r2SCAN+SOC predicts that Sc4Pt2Zn [R-3m, No. 166] has a density of states within about 0.4 eV of the Fermi level of 0.613 states/eV per atom.

HSE06 gives a neutral Sn vacancy (site 1 of 5) in Sn7Ge2Si7 [P2, No. 3] (32 atoms per supercell) (remark: doubtful: a label or description may not fit the structure that was computed) a density of states within about 0.4 eV of the Fermi level of 0.137 states/eV per atom.

HSE06 gives Co substituting for W in D019 WIr3 [P63/mmc] (1 in 6) a density of states within about 0.4 eV of the Fermi level of 0.376 states/eV per atom, a spin polarisation near the Fermi level of -13.98 %, a net spin moment of the cell of 3.233 μB and a largest spin moment on one atom of 2.504 μB.

HSE06 predicts that Y3CuAl3Ge2 [P31m, No. 157] has a density of states within about 0.4 eV of the Fermi level of 0.323 states/eV per atom.

LDA predicts that Cu2GeSTeSe [P1, No. 1] has a density of states within about 0.4 eV of the Fermi level of 0.305 states/eV per atom.

PBEsol predicts that Pb incorporated on the Ge sublattice in LaIr2GeP [Cmme, No. 67] (1/6 substitution) has a density of states within about 0.4 eV of the Fermi level of 0.531 states/eV per atom.

AM05 gives Sn6Te4Se [C2, No. 5] a density of states within about 0.4 eV of the Fermi level of 0.391 states/eV per atom.

r2SCAN+D3(BJ)-ATM predicts that a neutral Sn-on-Pd antisite (site 1 of 4) in Pd9AuSn2 [P4/mmm, No. 123] (24 atoms per supercell) has a density of states within about 0.4 eV of the Fermi level of 0.480 states/eV per atom.